First-principles data

| formula | space group | system | functional | remark | result |
|---|---|---|---|---|---|
| the gas-phase ligand exchange MoO2I2 + SiH2Cl2 → MoH(O)2I + SiHCl2I | - | - | ωB97M-V//ωB97X-D3(BJ) | not checked against measurements | ΔH_rxn at 298 K 48.8 kJ mol⁻¹; ΔG of reaction at 100 °C and 1 bar 42.4 kJ mol⁻¹; ΔG of reaction at 200 °C and 1 bar 40.4 kJ mol⁻¹; ΔG of reaction at 300 °C and 1 bar 38.3 kJ mol⁻¹; ΔG of reaction at 400 °C and 1 bar 36.2 kJ mol⁻¹ |
| non-crystalline In–Ga–Zn oxide with [In]:[Ga]:[Zn] = 3:1:1 | - | O atom (bonded to 3 In and 1 Ga; 3.27 Å from the defect) at interstitial H (charge -1; as H on metal; nearest metals Zn at 1.7 Å, In at 1.9 Å, Zn at 2.5 Å, Ga at 3.0 Å and In at 3.1 Å) | LAK on r2SCAN geometries | such values missed their lab check; a learned potential made the glass; usually not the lowest form at this charge; the sign means little, as η is near 1 | ¹⁷O quadrupole coupling constant (C_Q) -2.42 MHz |
| β-Si3N4 (0001) slab with 6.0 surface NH2 and 6.0 surface NH per square nanometer | - | etch step (*N)2(*NH)Si(NH2) + HI(g) → (*N)2(*NH)SiI + NH3(g) (HI replacing NH2), cell area 1.50 nm² | r2SCAN+rVV10 | this method missed its lab check on barriers; a higher saddle may lie on the way; the saddle covers only a later part of the step; the saddle may be that of another motion | activation energy referenced to the starting configuration of the path 1.94 eV; transition state energy with respect to the separated reactants 0.67 eV |
| amorphous Ga2O3 | - | O atom (bonded to 3 Ga; 3.61 Å from the defect) at an O vacancy holding one H (charge -1; as H on metal; the missing O was bonded to 3 Ga; nearest metals Ga at 1.1 Å, Ga at 1.6 Å, Ga at 2.5 Å, Ga at 3.1 Å and Ga at 3.4 Å) | LAK on r2SCAN geometries | such values missed their lab check; a learned potential made the glass; metals trap two of the electrons, and in HSE06 such forms are almost never as stable as charge +1 | ¹⁷O quadrupole coupling constant (C_Q) 4.58 MHz |
| zinc-blende Si0.5Ge0.5 | F-43m | vacancy–B complex (V_Si–B_Ge), atomically ordered alloy, global-minimum geometry for each charge state q | DD-r2SCAN | the spin is unsure; not checked against measurements | Ω_rel for q = -1 with EF at the valence-band maximum -22.6 Å3; Ω_rel for q = -1 with EF at the conduction-band minimum -19.9 Å3; ∂E^f/∂ε_biax, (001) plane, tensile ε > 0, q = -1, EF = VBM 159 meV/%; strain derivative of the defect formation energy for uniaxial stress along [110] (tensile strain positive), charge state -1, EF at the VBM, minimum over defect orientations 52 meV/%; formation energy change per unit tensile strain under [110] uniaxial stress, highest value over orientations, q = -1, EF at the valence band maximum 101 meV/% |
| the gas-phase dissociative electron attachment e⁻ + GeMe3(OPh) → GeMe3 + OPh⁻ | - | - | ωB97M-V//ωB97X-D3(BJ) | not checked against measurements | Eth (thermochemical, 0 K) 1.17 eV |
| O vacancy holding two H in amorphous In-Ga-Zn oxide (In:Ga:Zn = 4:1:1) | - | averaged over sites | HSE06 (relaxed in HSE06) | a learned potential made the glass; not checked against measurements; in r2SCAN it would probably ionise first at some sites; a larger cell would probably lower r2SCAN's barrier at most sites | lowest single-hop energy barrier to association of two cation-bound H atoms into H2 at net charge 0 1.38 eV |
| the reaction MoCl4(g) + 2 chd(g) → Mo(s) + 2 C6H6(g) + 4 HCl(g) | - | chd: 1,3-cyclohexadiene | ωB97M(2) with measured sublimation enthalpies | the same calculation in ωB97M-V missed its lab check | ΔHr at 298 K -0.86 eV |
| dissociation of adsorbed SiH2CH3 into adsorbed CH3 and SiH2 on the Si-terminated CoSi2(111) surface | - | - | optB88-vdW//rev-vdW-DF2 | not checked against measurements | reaction energy at infinite separation of the adsorbed species -0.01 eV |
| SiH3(NiPr2) adsorbed at the hydroxylated (001) surface of anatase TiO2, with a terminal OH density of 4.7 nm⁻² | - | not dissociated, surface concentration 0.78E14 cm-2 | rev-vdW-DF2//r2SCAN+rVV10 | not checked against measurements; the real surface's reconstruction is left out | adsorption energy (negative if bound) -0.81 eV |
| amorphous InGaZnO4 with 6.9 OH per nm² | - | reaction O-Ga(NMe2)2* + H2O → O-Ga(NMe2)(OH)* + HNMe2 (co-reactant's ligand exchange; following O-H* + Ga(NMe2)3 → O-Ga(NMe2)2* + HNMe2; the grafted Ga is bonded to one O and one OH of the surface), 1.16 nm² cell | RPBE//r2SCAN+rVV10 | not checked against measurements; one patch of a glass that a learned potential made | ΔE_ads before reaction (negative if bound) -0.22 eV; ΔE_rxn from the separated reactants to the separated products -0.82 eV; ΔE_rxn from the separated reactants to the adsorbed products, prior to desorption -0.05 eV; E_des of the gaseous product -0.77 eV |
| reaction Al(CH3CH(CH3)O)(CH3)2* → Al(CH3CH(CH3)O)(CH3)* + CH3* on Al-terminated Al3Ti(110) | - | - | harmonic transition-state theory on r2SCAN+rVV10//rev-vdW-DF2 | the same calculation in rev-vdW-DF2 missed its lab check on barriers; no saddle, as the path falls straight to the products; a reactant or product has no intact minimum | log₁₀(k_−1/s⁻¹), reverse step, per site with θ = 1 for each reacting adsorbate, T = 300 °C 11.7 |
| bare Cu(111) | - | I atom (bonded to Hf, and to Cu of the surface; one of 2 alike) of intact adsorbed HfI4, coverage 1.14 per nm² | r2SCAN+rVV10 | - | interatomic distance between bonded I and Hf atoms 2.83 Å; r(I_ads–Cu_surf) 2.76 Å; height along the surface normal, measured from the adsorbate-free slab's topmost heavy atom 2.9 Å |
| amorphous Al2O3 with 7.2 OH per 100 Å² of surface | - | reaction O-H* + HfCp2Cl2 → O-Hf(C5H5)Cl2* + CpH (HfCp2Cl2 = dichlorobis(cyclopentadienyl)hafnium), supercell area of 1.11 nm² | ωB97M-V//r2SCAN+rVV10 | r2SCAN+rVV10 missed its lab check on barriers; one patch of a glass that a learned potential made; the slab has a lower form | energy barrier with respect to the adsorbed state 1.18 eV; ETS relative to the separated reactants -0.34 eV |
| the reaction TaNBr2* → TaNBr* + Br* on N-terminated ε-TaN(10-11) | - | - | harmonic transition-state theory on rev-vdW-DF2 | this method missed its lab check on barriers | base-10 logarithm of the forward reaction rate constant in s⁻¹ at 200 °C 9.1; base-10 logarithm of the forward reaction rate constant in s⁻¹ at 300 °C 9.6; base-10 logarithm of the forward reaction rate constant in s⁻¹ at 400 °C 10.0; log₁₀(k_−1/s⁻¹), reverse step, per site with θ = 1 for each reacting adsorbate, T = 300 °C 8.2 |
| substitutional defect F_S in an unsupported 2H-WS2 sheet one monolayer thick | - | - | dielectric-dependent range-separated hybrid r2SCAN | such values missed their lab check | (0/+) charge transition level above the VBM 1.46 eV; (0/+) charge transition level below the CBM 1.46 eV; vacuum-referenced (+1/0) charge transition level -4.97 eV; (-/0) charge transition level above the VBM 2.56 eV; (-/0) charge transition level below the CBM 0.37 eV; vacuum-referenced (0/-1) charge transition level -3.87 eV |
| a-HfO2 functionalized with OH at 6.7 groups/nm² | - | C atom (bonded to 4 C) of intact adsorbed tBuCOOH, coverage = 0.84/nm2 | HSE06 ΔSCF on r2SCAN+rVV10 geometries | its lab check passed, but had no case like this; one small patch, and a learned potential made the glass; at best metastable, as a reacted form is lower | EB(C 1s) (adsorbate-free surface E_vac = 0, calibrated to one experimental line) 290.66 eV |
| gas-phase formation of Pt(SiH3)Cl(CO)2 and SiH3Cl from PtCl2(CO)2 and Si2H6 by silylation | - | - | transition-state theory with Eckart tunneling on CCSD(T)//ωB97X-D3(BJ) | not checked against measurements; a far lower saddle may exist; its basis overbinds saddles with such heavy atoms, so the barrier is probably too low | log₁₀[k∞(100 °C)/(cm³ molec⁻¹ s⁻¹)] -31.4; log₁₀[k∞(200 °C)/(cm³ molec⁻¹ s⁻¹)] -27.9; log₁₀[k∞(300 °C)/(cm³ molec⁻¹ s⁻¹)] -25.5; log₁₀[k∞(400 °C)/(cm³ molec⁻¹ s⁻¹)] -23.9 |
| Ir(111), with a quarter layer of O in fcc hollows (2×2) | - | N atom (in N2; bonded to N) of reacted N2O (split into N2 (on Ir) and O (on Ir)), coverage 0.98 per nm² | r2SCAN ΔSCF on r2SCAN+rVV10 geometries | not checked against measurements; other products may be lower | core-level N 1s binding-energy shift (relative to N bonded to N and O in gaseous N2O, after adding the adsorbate-free surface's work function) -7.88 eV; initial-state part of the N 1s shift (relative to N bonded to N and O in gaseous N2O, after adding the adsorbate-free surface's work function) -2.83 eV; final-state (screening) part of the N 1s shift (relative to N bonded to N and O in gaseous N2O, after adding the adsorbate-free surface's work function) -5.05 eV |
| Rh(CH2CHCHCH2)(a) → Rh(a) + CH2CHCHCH2(a) on the (211) face of rhodium | - | - | harmonic transition-state theory on rev-vdW-DF2 | this method missed its lab check on barriers; the saddle is mainly another motion than the bond's breaking | base-10 logarithm of the forward reaction rate constant in s⁻¹ at 200 °C 9.0; base-10 logarithm of the forward reaction rate constant in s⁻¹ at 300 °C 9.6; base-10 logarithm of the forward reaction rate constant in s⁻¹ at 400 °C 10.1; log₁₀(k_−1/s⁻¹), reverse step, per site with θ = 1 for each reacting adsorbate, T = 300 °C 8.8 |
| P63mc 4H-SiC with 2.08% Sb occupancy of the C sublattice (1.0×10²¹ cm⁻³) | - | neutral dopants periodically arranged on hexagonal sites (4 Si neighbors, symmetry 3m), undoped lattice constants from r2SCAN, SOC omitted | r²SCAN | not checked against measurements; another form is close in energy, and other methods may prefer it | impurity potential seen by electrons 0.00 eV from EC at a crystal momentum transfer of 1.18 Å⁻¹ (rms matrix element × V_cell) 90 eV Å³ |
| wurtzite polymorph of Al0.67Sc0.33N with P substituting for 2.08 of every 100 anions | - | relaxed lattice parameters and positions (zero stress), one Al32Sc16PN47 SQS, no configurational averaging | r2SCAN+rVV10 | the same calculation in HSE06 missed its lab check | calculated bandgap (counting any defect levels) 3.08 eV |
| the gas-phase reaction [Hf(OiPr)4]2 → 2 Hf(OiPr)4 | - | - | a collision-limit estimate on ωB97M(2)//PBE0-D3(BJ) | not checked against measurements | common logarithm of an upper bound on the high-pressure-limit rate constant in s⁻¹ at 200 °C 6.0; common logarithm of an upper bound on the high-pressure-limit rate constant in s⁻¹ at 300 °C 9.3; common logarithm of an upper bound on the high-pressure-limit rate constant in s⁻¹ at 400 °C 11.5 |
| complex of added H and an N dangling bond (two Si nearest neighbors) in the vicinity of the Si2N2O/Si(001) interface | - | z = 0.4 Å into amorphous Si2N2O, with z = 0 at interface 1 | r²SCAN | one site in one model; the defect moves or rebonds away from this site; a lower structure may be missing; not checked against measurements | binding energy (positive if bound) relative to interstitial H 4.5 Å into the amorphous Si2N2O (Fermi level at mid-gap of Si) 0.04 eV; binding energy (positive if bound) relative to interstitial H 4.5 Å into the amorphous Si2N2O (Fermi level at the CBM of Si) 0.41 eV |